Al2 As2 Ga1 P1 in I4̄m2, #119; r2SCAN+D3(BJ); formation energy: -0.59 eV/atom
Al1 Ba1 Ga2 Mg1 in I4̄m2, #119; HSE06 hybrid DFT; formation energy: -0.40 eV/atom
Ga1 In1 O8 V2 in C2/m, #12; N12; formation energy: -2.04 eV/atom
As2 B3 Ga1 N2 in Imm2, #44; PET-OMat-S (machine-learned potential) (remark: doubtful: it includes the strain energy of another functional's geometry); formation energy: 0.18 eV/atom
Ag1 Au1 Ti1 in I4mm, #107; MACE-MPA-0 (machine-learned potential); formation energy: -0.22 eV/atom
Ge1 In1 Sb1 in P6₃mc, #186; r2SCAN meta-GGA; formation energy: 0.10 eV/atom
Hf2PtSe4Te2 in Cm; rVV10; formation energy: -0.78 eV/atom
C1 Cu1 Hf2 in P6₃/mmc, #194; MS-B86bl; formation energy: -0.46 eV/atom
Ni1 Si2 V2 in Immm, #71; r2SCAN meta-GGA; formation energy: -0.53 eV/atom
In5PSb4 in R3m; DFT-LDA; formation energy: -0.10 eV/atom
TaNb2Cu6In3 in Cmmm; r2SCAN+D3(BJ)+SOC; formation energy: 0.06 eV/atom
Ni1 Si2 in Fm3̄m, #225; RPA@r2SCAN; formation energy: -0.23 eV/atom [experiment: formation enthalpy -20.7 kcal/mol (CaF2 type)]
Hg3 S1 Se2 in Cc, #9; r2SCAN+rVV10 (remark: doubtful: it includes the strain energy of another functional's geometry); formation energy: -0.22 eV/atom
WMo2S2Se4 in Cm; r2SCAN+D3(BJ); formation energy: -0.82 eV/atom
Co5 Cu6 Pt1 in P6̄2m, #189; r2SCAN meta-GGA; formation energy: 0.08 eV/atom
Al3 As3 Ga1 Sb1 in Pmm2, #25; DFT (PBEsol); formation energy: -0.32 eV/atom
Ga1 La4 P1 S2 in P2/m, #10; r2SCAN meta-GGA; formation energy: -1.82 eV/atom
TaNbAs2 in Pc; LAK (remark: doubtful: it includes the strain energy of another functional's geometry); formation energy: -0.60 eV/atom
Ag2 Mg1 Y1 in Fm3̄m, #225; LAK (remark: doubtful: it includes the strain energy of another functional's geometry); formation energy: -0.17 eV/atom
Ag1 Li1 Pt1 Sb1 in F4̄3m, #216; r2SCAN meta-GGA; formation energy: -0.37 eV/atom
PbSnSSe in Pmm2; DFT-LDA; formation energy: -0.51 eV/atom
In1 Pt1 Zn2 in I4̄m2, #119; AM05; formation energy: -0.28 eV/atom
NbNiB in P-62m; DFT (PBEsol); formation energy: -0.58 eV/atom
Ba4In3Ga3Si2 in Imm2; r2SCAN+SOC; formation energy: -0.53 eV/atom
Pt3 Ru1 in Cmmm, #65; r2SCAN meta-GGA; formation energy: 0.07 eV/atom
HfNi2Si2 in I4/mmm; RPA@r2SCAN; formation energy: -0.66 eV/atom
Sr2CaTe3 in P-3m1; DFT (PBEsol); formation energy: -1.70 eV/atom
Cd1 Mg5 S6 in C2/m, #12; SCAN+rVV10 (remark: doubtful: it includes the strain energy of another functional's geometry); formation energy: -1.56 eV/atom
ordered CdSe₀.₆Te₀.₄ in C2/m, #12; r2SCAN meta-GGA; formation energy: -0.54 eV/atom
Hf6MoW2Pd3 in Cmmm; SevenNet-l3i5 (machine-learned potential); formation energy: -0.44 eV/atom
Sn2 Sr1 in I4₁/amd, #141; SevenNet-0 (machine-learned potential); formation energy: -0.48 eV/atom
Be2 Bi1 Sb3 Sn2 in C2, #5; MACE-MPA-0 (machine-learned potential); formation energy: 0.06 eV/atom